formula	case	functional	remark	lower limit of log10 of the uptake rate on Cu(111) over that on ZrO2 (150 °C)	upper limit of log10 of the uptake rate on Cu(111) over that on ZrO2 (150 °C)
Cu(111) (bare) versus the hydroxylated monoclinic ZrO₂(1̄11) surface (4.5 bridging OH groups per nm²)	initial uptake of HfCl4 after the inhibitor ethanol (100 Pa; a layer with a one-molecule gap in each cell wherever it stays), precursor gas at 10 Pa	transition-state theory on r2SCAN+rVV10 (no better than guessing on published processes)	this method missed its lab check on sticking probabilities; first steps on ideal surfaces, not a film's selectivity; the limits are for a further step that takes 1 s or no time; this approach missed its lab check on selectivity; uptake on ZrO2 may be too high	-3.0	0.0